According to DFT-r2SCAN, a Ga atom (neighbours O at 1.78, 1.81, 1.86 and 2.00 Å; nearest metal Ga at 2.76 Å; 3.74 Å from the defect) at an O vacancy (charge +2; the missing O was bonded to 2 In, 1 Ga and 1 Zn; nearest metals Zn at 2.0 Å, In at 2.4 Å, Ga at 2.6 Å, In at 2.8 Å and Zn at 3.2 Å) in amorphous InGaZnO4 (cooled at 3 K/ps) (remark: such values missed their lab check; a learned potential made the glass) has a C_Q (e²qQ/h) of ⁷¹Ga of 34.2 MHz and an asymmetry parameter of the nuclear quadrupole interaction of 0.74.
At the DFT-r2SCAN level, V_O near the interface of m-HfO2 (001) over amorphous SiO2 (distance to interface 2 = 6.2 Å, in a-SiO2, Si coordination number 2) (remark: one site in one model; includes a wider rearrangement of the stack; not converged with the cell's size; the same calculation in HSE06 missed its lab check) shows a Fermi level above the monoclinic HfO2 VBM at which charge states +2 and 0 have equal formation energy of 1.93 eV.
According to PBEsol + a Boltzmann size-effect model, CaZn5 in P6/mmm (monocrystalline, zero surface specularity, mean over crystallographic orientations) (remark: not checked against measurements; its bulk resistivity comes from a calculation that missed its lab check) has a line resistivity at 295 K (5 nm CD, aspect ratio 1) of 36.8 uOhm cm, a line resistivity at 295 K (10 nm CD, aspect ratio 1) of 24.3 uOhm cm, a line resistivity at 295 K (20 nm CD, aspect ratio 1) of 18.0 uOhm cm and a line resistivity at 295 K (50 nm CD, aspect ratio 1) of 14.4 uOhm cm.
According to optB88-vdW//r2SCAN+rVV10, HfCl4 adsorbed on a full inhibitor layer of butanethiol (bound by BuSH → C4H9S* + ½ H2; 5.6 per nm²) on clean TiN(100) (supercell area of 1.78 nm²) (remark: not checked against measurements; the reference layer relaxed to a lower form) has a ΔE_ads for the molecularly adsorbed state (negative = stable) of -0.44 eV.
At the ωB97X-D3(BJ) level, gaseous Al(hfac)⁺ (doublet, cation of: (hexafluoroacetylacetonato)aluminium) shows a distance from central Al to ligand O of 1.774 Å and an O-Al-O bond angle of 96 deg.
According to optB88-vdW//rev-vdW-DF2, aluminum–ligand bond scission Al(CH3CH(CH2)CH3)F2* → AlF2* + CH3CH(CH2)CH3* on Al/Rh-terminated RhAl(110) (remark: this method puts whole depositions too far uphill) has a reaction energy E_rxn, non-interacting separate adsorbates of 0.21 eV.
According to DFT-r2SCAN, vacancy-mediated migration of Al in IrO2 in P42/mnm (substitutional on the Ir site, paired with V_Ir) (remark: not checked against measurements) has a vacancy–solute binding energy, positive for attraction of -0.02 eV.
At the r2SCAN-D4/SMD//B3LYP-D4 with no outer waters and a literature proton hydration energy level, the aqueous half-reaction [Ir(OH)4(H2O)2] + e⁻ ⇌ [Ir(OH)4(H2O)2]⁻ (remark: the same calculation in ωB97M-V/SMD missed its lab check; the method's mean absolute error on like measurements is 0.26 V) shows a standard reduction potential E° versus the standard hydrogen electrode of -0.52 V.